DFT results

- Hf$_{3}$C$_{2}$(010) surface in Fddd, orthorhombic: DFT (r2SCAN) work function 3.6 eV
- Sc$_{2}$ZrN$_{3}$(10-12) surface in P-3m1, trigonal: DFT (r2SCAN) work function 2.1 eV
- Sc$_{4}$SbS$_{2}$(023) surface in Cmcm, orthorhombic: DFT (r2SCAN) work function 3.1 eV
- Ba3BiAs4 in Immm, (001) surface: r²SCAN+rVV10 work function 2.2 eV
- L21 Ru$_{2}$NbAl(110) surface: DFT (r2SCAN) work function 4.5 eV
- Th2In in I4/mcm, (201) surface: r²SCAN+rVV10 work function 3.5 eV
- V$_{3}$AlC$_{2}$(10-10) surface in P6$_{3}$/mmc, hexagonal: DFT (r2SCAN) work function 4.3 eV
- Co3Ga2 in P4/mmm, (105) surface: DFT (r2SCAN) work function 4.7 eV
- Co2Si-type Pd$_{2}$Sn(013) surface: DFT (r2SCAN) work function 4.7 eV
- Mn$_{11}$Sn$_{8}$(100) surface in Pnma, orthorhombic: DFT (r2SCAN) work function 4.2 eV
- V$_{6}$FeNi(211) surface in Pm-3, cubic: DFT (r2SCAN) work function 4.1 eV
- W$_{3}$Si$_{4}$(112) surface in I4/mmm, tetragonal: DFT (r2SCAN) work function 4.2 eV
- Ge$_{5}$Se$_{6}$(100) surface in C2/m, monoclinic: DFT (r2SCAN) work function 5.1 eV
- La$_{2}$O(110) surface in P4/mmm, tetragonal: DFT (r2SCAN) work function 2.4 eV
- Tb$_{6}$HgSe$_{4}$(131) surface in C2/m, monoclinic: r²SCAN+rVV10 work function 3.1 eV
- orthorhombic AlCu4Ce (131) surface in No. 65: DFT-PBEsol work function 3.7 eV
- H-phase Ti$_{2}$CS(0001) surface: DFT (r2SCAN) work function 5.2 eV
- Eu$_{4}$In$_{2}$N(112) surface in I4$_{1}$/amd, tetragonal: DFT (r2SCAN) work function 2.5 eV
- Mg2Si in Pnma, (011) surface: DFT (r2SCAN) work function 3.1 eV
- Ti3MoIr2 in P-3m1, (11-21) surface: DFT (r2SCAN) work function 3.9 eV
- Ti11RhB24 in R-3m, (10-11) surface: DFT (r2SCAN) work function 4.6 eV
- CaGa$_{5}$(21-31) surface in P6/mmm, hexagonal: DFT (LDA) work function 4.1 eV
- LuGe$_{2}$(111) surface in Cmcm, orthorhombic: DFT (r2SCAN) work function 4.0 eV
- La$_{2}$Rh$_{4}$In$_{3}$(021) surface in Cmce, orthorhombic: DFT (r2SCAN) work function 3.2 eV